First-principles data

According to PBEsol ΔSCF on r2SCAN+rVV10 geometries, a surface Al atom (bonded to 3 N, and to N of the adsorbate; 0.1 Å above the adsorbate-free surface's top heavy atom; Al-N 1.87 to 1.89 Å, Al-adsorbate N 1.87 Å; one of 2 alike) beside reacted Sn(NMe2)4 (split into C4H12N2Sn (on Al and N), C2H6N (on Al and N) and C2H6N (on Al)) on clean AlN(10-10) (adsorbed at a surface density of 0.59 × 10¹⁴ per cm²) (remark: its lab check passed, but had no case like this; its calibration, in a metal, may not carry over; other products may be lower) has an Al 2p3/2 BE (vs. E<sub>vac</sub> of the adsorbate-free surface, one-point calibration to experiment) of 77.66 eV.
According to r2SCAN ΔSCF on r2SCAN+rVV10 geometries, a surface Al atom (bonded to 9 Al, and to Ta of the adsorbate; 0.1 Å below the adsorbate-free surface's top heavy atom; one of 2 alike) beside the adsorbed product of the step TaCl5 → TaCl4* + Cl* on clean Al(111) (adsorbed at a surface density of 0.91 × 10¹⁴ per cm²) (remark: its lab check passed, but had no case like this; the product may have lower forms) has an Al 2p3/2 binding energy (referenced to the Fermi level, calibrated to one measured line) of 72.39 eV, an Al 2p3/2 binding energy shift relative to the substrate peak of -0.26 eV, an Al 2p3/2 XPS shift due to initial-state effects, measured from the substrate's own peak of -0.31 eV and a core-hole screening contribution to the Al 2p3/2 BE shift relative to the substrate signal of 0.05 eV.
At the PBEsol ΔSCF on r2SCAN+rVV10 geometries level, a surface Al atom (bonded to 3 O, and to Cl of the adsorbate; 0.1 Å below the adsorbate-free surface's top heavy atom) beside intact adsorbed TiCl4 on bare amorphous Al2O3 (coverage 0.90 per nm²) (remark: its lab check passed, but had no case like this; one small patch, and a learned potential made the glass; its calibration, in a metal, may not carry over; at best metastable, as a reacted form is lower) shows an Al 2p3/2 BE (vs. E<sub>vac</sub> of the adsorbate-free surface, one-point calibration to experiment) of 79.83 eV.
At the PBEsol ΔSCF on r2SCAN+rVV10 geometries level, an Al atom (bonded to 3 Cl, and to O of the surface) of intact adsorbed AlCl3 on Si<sub>0.5</sub>Ge<sub>0.5</sub>(100) with all dimers as OH–Si–Ge–H, alternating in orientation along the row (adsorbed at a surface density of 0.82 × 10¹⁴ per cm²) (remark: its lab check passed, but had no case like this; one random arrangement of the alloy; its calibration, in a metal, may not carry over) shows an Al 2p3/2 BE (vs. E<sub>vac</sub> of the adsorbate-free surface, one-point calibration to experiment) of 79.66 eV.